Compound, Case, Theory, Remark, Adsorption energy before reaction (negative if bound) [eV]
a-SiO₂ slab carrying 1.4 free OH per nm² of surface, "etch step (*O)2SiF2 + HF(g) → (*O)SiF3 + *OH (HF breaking the Si-O back bond, with a neighbouring group of the surface as the proton's relay; once the site has reacted with 1 HF), at the Si that starts bonded to F at 1.58, F at 1.58, O at 1.59 and O at 1.60 Å, whose 1.60 Å bond breaks, 1.45 nm² cell", HSE06-D3(BJ)//r2SCAN+rVV10 with a ωB97M-V cluster correction, "not checked against measurements; one patch of a glass that a learned potential made; one site of one small amorphous model; the surface is metastable, as it has a lower form", -0.43